Computed values

[PBEsol ΔSCF on r2SCAN geometries] beta-Ga2O3 (space group C2/m), S on O's site next to interstitial Ga, charge +3, on the Ga site with 4 O at 1.84 to 1.87 Å and the O site with 3 Ga at 1.84 to 1.94 Å, atom: O with 4 Ga at 1.90 to 2.15 Å, 1.9 Å from the defect (remark: such values missed their lab check): O 1s binding energy shift with respect to the corresponding site in the pristine bulk = 1.75 eV, O 1s core-level shift with respect to the site-averaged pristine bulk value = 1.53 eV
[HSE06 ΔSCF on r2SCAN+rVV10 geometries] OH-terminated amorphous HfO2 (6.7 OH nm⁻²), O atom (bonded to C; one of 2 alike) of intact adsorbed Co(CO)3(NO), at a coverage of 0.84/nm² (remark: not checked against measurements; one small patch, and a learned potential made the glass; less sure, as electrons probably drifted into a level that the hole pulls down): O 1s XPS chemical shift referenced to the O atom bonded to C in the free Co(CO)3(NO) molecule = -0.88 eV